LDA on r2SCAN+rVV10 geometries run on short-circuited Al(001)/PbZr₀.₅Ti₀.₅O₃(001)/Al(001) capacitor with a tetragonal P4mm film, 17 cation planes thick, ending in (Zr,Ti)O2, ordered alloy, fcc Al strained to fit the film, abrupt single-domain model (remark: not checked against measurements; carriers spilled into the film in r2SCAN+rVV10, so barriers and fields reflect a pinned band edge, not the interface) finished: out-of-plane electric field in the film (negative if it opposes the polarization) = 1.8 MV/cm
r2SCAN+rVV10 run on a shorted capacitor of polar (Pca21) ZrO2 (001) between V(110) electrodes, 8 cation planes thick, bcc V strained to fit the film, abrupt single-domain model, polarization counted from cubic fluorite (remark: not checked against measurements; a band edge is near the Fermi level in r2SCAN+rVV10, so carriers may spill into the film) finished: out-of-plane electric field in the film (negative if it opposes the polarization) = -3.7 MV/cm
TASK on r2SCAN+rVV10 geometries run on a shorted capacitor of polar (Pca21) Hf0.5Zr0.5O2 (001) between W(110) electrodes, 8 cation planes thick, ordered alloy, bcc W strained to fit the film, abrupt single-domain model, polarization counted from cubic fluorite, with 1/2 O removed for each outermost cation at its top interface, polarized toward the top interface (remark: not checked against measurements) finished: out-of-plane electric field in the film (negative if it opposes the polarization) = -3.0 MV/cm
PBEsol on r2SCAN+rVV10 geometries run on short-circuited Ru(0001)/Hf₀.₅Zr₀.₅O₂(111)/Ru(0001) capacitor with a polar Pca2_1 film, 6 cation planes thick, ordered alloy, hcp Ru strained to fit the film, abrupt single-domain model, polarization counted from cubic fluorite, with Nb in place of all the outermost cations and 1/2 O added for each outermost cation at its top interface, polarized away from the top interface (remark: not checked against measurements) finished: out-of-plane electric field in the film (negative if it opposes the polarization) = 3.5 MV/cm
RPBE on r2SCAN+rVV10 geometries run on shorted MFM stack of RhAl(110)/o-ZrO₂(001) (Pca21)/RhAl(110), film: 8 cation layers, single domain, electrodes: CsCl-type RhAl strained to film, interfaces: abrupt, polarization reference: cubic fluorite (remark: not checked against measurements) finished: out-of-plane electric field in the film (negative if it opposes the polarization) = 1.2 MV/cm
TASK on r2SCAN+rVV10 geometries run on a shorted capacitor of tetragonal (P4mm) PbTiO3 (001) between Pt(001) electrodes, 17 cation planes thick, ending in PbO, at -1% biaxial strain, fcc Pt strained to fit the film, abrupt single-domain model (remark: not checked against measurements) finished: out-of-plane electric field in the film (negative if it opposes the polarization) = -1.6 MV/cm
TASK on r2SCAN+rVV10 geometries run on a shorted capacitor of polar (Pca21) Hf0.5Zr0.5O2 (001) between Mo(110) electrodes, 8 cation planes thick, ordered alloy, bcc Mo strained to fit the film, abrupt single-domain model, polarization counted from cubic fluorite, with 1 O added for each outermost cation at its top interface, polarized toward the top interface (remark: not checked against measurements) finished: out-of-plane electric field in the film (negative if it opposes the polarization) = 0.0 MV/cm
LDA on r2SCAN+rVV10 geometries run on wurtzite Ga₀.₆₇Sc₀.₃₃N(0001) capacitor with short-circuited Pt(111) electrodes, film: 8 cation layers, single domain, alloy ordering: zigzag minority-cation chains, electrodes: FCC Pt strained to film, interfaces: abrupt (remark: not checked against measurements) finished: out-of-plane electric field in the film (negative if it opposes the polarization) = 1.3 MV/cm
RPBE on r2SCAN+rVV10 geometries run on a shorted capacitor of polar (Pca21) Hf0.5Zr0.5O2 (001) between Ti-ended TiN(111) electrodes, 8 cation planes thick, ordered alloy, rock-salt TiN strained to fit the film, abrupt single-domain model, polarization counted from cubic fluorite, with 1/6 O removed for each outermost cation at its top interface, polarized toward the top interface (remark: not checked against measurements; a band edge is near the Fermi level in r2SCAN+rVV10, so carriers may spill into the film) finished: out-of-plane electric field in the film (negative if it opposes the polarization) = -2.8 MV/cm
RPBE on r2SCAN+rVV10 geometries run on short-circuited Pt(111)/HfO₂(001)/Pt(111) capacitor with a polar Pca2_1 film, 8 cation monolayers, single-domain state, abrupt contacts to face-centred cubic Pt strained onto the film, P defined relative to centrosymmetric cubic fluorite (remark: not checked against measurements; the electrode is strained by up to 6.2%; an electrode reconstructed) finished: out-of-plane electric field in the film (negative if it opposes the polarization) = 1.4 MV/cm
RPBE on r2SCAN+rVV10 geometries run on short-circuited Ag(111)/Hf₀.₅Zr₀.₅O₂(001)/Ag(111) capacitor with a polar Pca2_1 film, 8-cation-plane slab with ordered cations, fcc Ag epitaxially strained to the slab, atomically abrupt contacts, no domain walls, zero of polarization at cubic fluorite (remark: not checked against measurements) finished: out-of-plane electric field in the film (negative if it opposes the polarization) = 1.0 MV/cm
r2SCAN+rVV10 run on a shorted capacitor of wurtzite ZnO (0001) between Ru(0001) electrodes, 8 cation planes thick, hcp Ru strained to fit the film, abrupt single-domain model (remark: not checked against measurements; carriers spilled into the film in r2SCAN+rVV10, so barriers and fields reflect a pinned band edge, not the interface) finished: out-of-plane electric field in the film (negative if it opposes the polarization) = 5.8 MV/cm
TASK on r2SCAN+rVV10 geometries run on a shorted capacitor of wurtzite AlN (0001) between Pt(111) electrodes, 6 cation planes thick, fcc Pt strained to fit the film, abrupt single-domain model (remark: not checked against measurements; the film is so thin that its interfaces distort its middle; an electrode reconstructed) finished: out-of-plane electric field in the film (negative if it opposes the polarization) = 0.3 MV/cm
PBEsol on r2SCAN+rVV10 geometries run on short-circuited TiB₂(0001)/GaN(0001)/TiB₂(0001) capacitor with a wurtzite film and Ti-terminated electrodes, thickness = 8 cation planes, misfit strain applied to the AlB₂-type TiB₂ electrodes, abrupt interfaces and a single domain assumed (remark: not checked against measurements; the electrode is strained by up to 5.2%; carriers spilled into the film in r2SCAN+rVV10, so barriers and fields reflect a pinned band edge, not the interface) finished: out-of-plane electric field in the film (negative if it opposes the polarization) = 4.7 MV/cm
TASK on r2SCAN+rVV10 geometries run on a shorted capacitor of wurtzite AlN (0001) between Ti-ended TiN(111) electrodes, 16 cation planes thick, rock-salt TiN strained to fit the film, abrupt single-domain model (remark: not checked against measurements; sensitive to spin) finished: out-of-plane electric field in the film (negative if it opposes the polarization) = 1.4 MV/cm
r2SCAN+rVV10 run on wurtzite Zn₀.₆₇Mg₀.₃₃O(0001) capacitor with short-circuited Pt(111) electrodes, film: 8 cation layers, single domain, alloy ordering: zigzag minority-cation chains, electrodes: FCC Pt strained to film, interfaces: abrupt (remark: not checked against measurements) finished: out-of-plane electric field in the film (negative if it opposes the polarization) = 3.2 MV/cm
RPBE on r2SCAN+rVV10 geometries run on a shorted capacitor of wurtzite Al0.75Sc0.25N (0001) between Ni(111) electrodes, 8 cation planes thick, ordered alloy with zigzag chains of the rarer cation, fcc Ni strained to fit the film, abrupt single-domain model (remark: not checked against measurements) finished: out-of-plane electric field in the film (negative if it opposes the polarization) = 1.7 MV/cm
PBEsol in Quantum ESPRESSO on r2SCAN+rVV10 geometries run on a shorted capacitor of wurtzite Al0.67Sc0.33N (0001) between Pd(111) electrodes, 8 cation planes thick, ordered alloy with zigzag chains of the rarer cation, fcc Pd strained to fit the film, abrupt single-domain model (remark: not checked against measurements) finished: out-of-plane electric field in the film (negative if it opposes the polarization) = -1.4 MV/cm
TASK on r2SCAN+rVV10 geometries run on wurtzite Al₀.₆₇Sc₀.₃₃N(0001) capacitor with short-circuited Mo(110) electrodes, 8 cation planes thick, ordered alloy with zigzag chains of the rarer cation, bcc Mo strained to fit the film, abrupt single-domain model, with 1 N added for each outermost cation at its top interface, polarized away from the top interface (remark: not checked against measurements; an electrode reconstructed) finished: out-of-plane electric field in the film (negative if it opposes the polarization) = -5.3 MV/cm
RPBE on r2SCAN+rVV10 geometries run on capacitor at V = 0 (film: wurtzite Ga₀.₆₇Sc₀.₃₃N (0001), both electrodes: TaN (111) with Ta termination), single-domain film of 8 cation layers, zigzag-chain ordering of the minority cation, NaCl-type TaN coherently strained to the film (remark: not checked against measurements; the electrode is strained by up to 6.5%; an interface reacted) finished: out-of-plane electric field in the film (negative if it opposes the polarization) = -3.8 MV/cm
RPBE on r2SCAN+rVV10 geometries run on a shorted capacitor of tetragonal (P4mm) PbTiO3 (001) between Ru-ended RuAl(001) electrodes, 17 cation planes thick, ending in PbO, CsCl-type RuAl strained to fit the film, abrupt single-domain model (remark: not checked against measurements; the electrode is strained by up to 8.0%) finished: out-of-plane electric field in the film (negative if it opposes the polarization) = 0.4 MV/cm
PBEsol on r2SCAN+rVV10 geometries run on a shorted capacitor of wurtzite Al0.67Sc0.33N (0001) between Al(111) electrodes, 8 cation planes thick, ordered alloy with zigzag chains of the rarer cation, fcc Al strained to fit the film, abrupt single-domain model, with 1/3 N removed and 1/3 O added for each outermost cation at its top interface, polarized toward the top interface (remark: not checked against measurements; an electrode reconstructed; a band edge may be pinned at the Fermi level) finished: out-of-plane electric field in the film (negative if it opposes the polarization) = -2.5 MV/cm
RPBE on r2SCAN+rVV10 geometries run on capacitor at V = 0 (film: wurtzite Zn₀.₆₇Mg₀.₃₃O (0001), both electrodes: NbN (111) with N termination), 8 cation planes in the film, cation-ordered with zigzag chains of the minority species, lattice mismatch taken up by straining the rock-salt NbN, sharp-interface monodomain model (remark: not checked against measurements; an electrode reconstructed; a band edge is near the Fermi level in r2SCAN+rVV10, so carriers may spill into the film) finished: out-of-plane electric field in the film (negative if it opposes the polarization) = 0.9 MV/cm
LDA on r2SCAN+rVV10 geometries run on wurtzite Al₀.₇₅Y₀.₂₅N(0001) capacitor with short-circuited Cu(111) electrodes, film: 8 cation layers, single domain, alloy ordering: zigzag minority-cation chains, electrodes: FCC Cu strained to film, interfaces: abrupt (remark: not checked against measurements) finished: out-of-plane electric field in the film (negative if it opposes the polarization) = 0.3 MV/cm
PBEsol on r2SCAN+rVV10 geometries run on a shorted capacitor of wurtzite AlN (0001) between Cu(001) electrodes, 8 cation planes thick, fcc Cu strained to fit the film, abrupt single-domain model (remark: not checked against measurements; the electrode is strained by up to 6.4%) finished: out-of-plane electric field in the film (negative if it opposes the polarization) = -4.7 MV/cm
LDA on r2SCAN+rVV10 geometries run on short-circuited metal-ferroelectric-metal capacitor of P4mm PbZr₀.₅Ti₀.₅O₃(001) with VO₂-terminated SrVO₃(001) as the metal, 17 cation planes thick, ending in PbO, ordered alloy, cubic perovskite SrVO3 strained to fit the film, abrupt single-domain model (remark: not checked against measurements; sensitive to spin; a band edge is near the Fermi level in r2SCAN+rVV10, so carriers may spill into the film) finished: out-of-plane electric field in the film (negative if it opposes the polarization) = -3.2 MV/cm
LDA on r2SCAN+rVV10 geometries run on short-circuited metal-ferroelectric-metal capacitor of P4mm BaTiO₃(001) with SrO-terminated SrRuO₃(001) as the metal, 17 cation planes thick, ending in TiO2, cubic perovskite SrRuO3 strained to fit the film, abrupt single-domain model, with Hf in place of all the outermost cations at its top interface, polarized toward the top interface (remark: not checked against measurements; a band edge may be pinned at the Fermi level) finished: out-of-plane electric field in the film (negative if it opposes the polarization) = -2.2 MV/cm
RPBE on r2SCAN+rVV10 geometries run on Pca2_1 Hf₀.₅Zr₀.₅O₂(001) ferroelectric capacitor with Ir(001) electrodes under short-circuit boundary conditions, 8-cation-plane slab with ordered cations, fcc Ir epitaxially strained to the slab, atomically abrupt contacts, no domain walls, zero of polarization at cubic fluorite (remark: not checked against measurements; the electrode is strained by up to 7.4%; an electrode reconstructed) finished: out-of-plane electric field in the film (negative if it opposes the polarization) = 2.6 MV/cm
r2SCAN+rVV10 run on short-circuited MoN(0001)/GaN(0001)/MoN(0001) capacitor with a wurtzite film and Mo-terminated electrodes, 8 cation planes thick, NiAs-type MoN strained to fit the film, single domain (remark: not checked against measurements; an interface reacted; carriers spilled into the film in r2SCAN+rVV10, so barriers and fields reflect a pinned band edge, not the interface) finished: out-of-plane electric field in the film (negative if it opposes the polarization) = 3.3 MV/cm
PBEsol on r2SCAN+rVV10 geometries run on a shorted capacitor of wurtzite Al0.67Sc0.33N (0001) between Pt(111) electrodes, 10 cation planes thick, ordered alloy with zigzag chains of the rarer cation, fcc Pt strained to fit the film, abrupt single-domain model (remark: not checked against measurements) finished: out-of-plane electric field in the film (negative if it opposes the polarization) = 1.3 MV/cm
LDA on r2SCAN+rVV10 geometries run on a shorted capacitor of tetragonal (P4mm) BaTiO3 (001) between Pt(001) electrodes, 13 cation planes thick, ending in TiO2, fcc Pt strained to fit the film, abrupt single-domain model (remark: not checked against measurements; carriers spilled into the film in r2SCAN+rVV10, so barriers and fields reflect a pinned band edge, not the interface) finished: out-of-plane electric field in the film (negative if it opposes the polarization) = -1.9 MV/cm
TASK on r2SCAN+rVV10 geometries run on short-circuited metal-ferroelectric-metal capacitor of P4mm PbZr₀.₅Ti₀.₅O₃(001) with SrO-terminated SrIrO₃(001) as the metal, 17 cation planes thick, ending in (Zr,Ti)O2, ordered alloy, cubic perovskite SrIrO3 strained to fit the film, abrupt single-domain model (remark: not checked against measurements; sensitive to spin; a band edge is near the Fermi level in r2SCAN+rVV10, so carriers may spill into the film) finished: out-of-plane electric field in the film (negative if it opposes the polarization) = -7.2 MV/cm